{"formula": "monoclinic zirconia", "case": "titanium-vacancy pair (TiZr–VO), charge 0, spin 1, on the O site with 3 Zr at a mean 2.09 Å, about C1 symmetry, nucleus: O with 4 Zr at 2.13 to 2.31 Å, 6.09 Å from the atom with the most spin", "xc": "r2SCAN on HSE06 geometries", "e²qQ/h for ¹⁷O [MHz]": -0.98, "spin density integrated over the atom's Voronoi cell [electrons]": 0.009}
{"formula": "m-hafnium oxide", "case": "carbon-tungsten pair (CO–WHf), charge +1, spin 1/2, on the O site with 4 Hf at a mean 2.20 Å, about C1 symmetry, nucleus: O with 3 Hf at 2.03 to 2.14 Å, 2.9 Å from the atom with the most spin", "xc": "r2SCAN on HSE06 geometries", "remark": "this charge is never the stable one", "e²qQ/h for ¹⁷O [MHz]": -0.51, "spin density integrated over the atom's Voronoi cell [electrons]": 0.024}
{"formula": "α-alumina", "case": "hafnium-zirconium pair (HfAl–ZrAl), charge +1, spin 1/2, about C3 symmetry, nucleus: O with 3 Al at 1.84 to 1.99 Å and 1 Zr at 2.02 Å, 2.02 Å from the atom with the most spin, mean of 3 alike", "xc": "DD-PBE0 on HSE06 geometries", "remark": "the sign means little, as η is near 1", "e²qQ/h for ¹⁷O [MHz]": 2.52}